Calculated properties

| Compound | Case | Functional | Remark | Reaction energy (each species adsorbed separately) [eV] |
|---|---|---|---|---|
| elementary step Al(CH3)2Cl2* → Al(CH3)2Cl* + Cl* on the Al/Cu-terminated θ-CuAl2(101) surface | - | RPBE//rev-vdW-DF2 | this method puts whole depositions too far uphill | -0.28 |
| reaction HI* → H* + I* on Rh(111) precovered with 1.9 acac per nm² | 1.57 nm² cell, acac: acetylacetonate | optB88-vdW//rev-vdW-DF2 | not checked against measurements | -1.91 |
| elementary step CCCCC* → CCC* + C2* over Al/Cu-terminated η2-CuAl(001) with lattice axes ordered b < c < a | - | rev-vdW-DF2 | not checked against measurements | 1.25 |
| elementary step CHCHCHCHCCH2C* + * → CHCCHCHCCH2C* + H* on Ir(100) | - | rev-vdW-DF2 | not checked against measurements | -0.67 |